r²SCAN run on monoclinic BaMn3O6 [No. 12] finished: maximum site-projected spin moment = 3.640 Bohr magnetons
HSE run on tetragonal Cs2BaIrO4 [No. 119] (remark: not the ground state) finished: maximum site-projected spin moment = 1.740 Bohr magnetons
HSE run on tetragonal AgMn2GaSe4 [No. 121] (remark: not the ground state) finished: maximum site-projected spin moment = 4.507 Bohr magnetons
HISS run on V2Se3Te [R3m] finished: maximum site-projected spin moment = 1.702 Bohr magnetons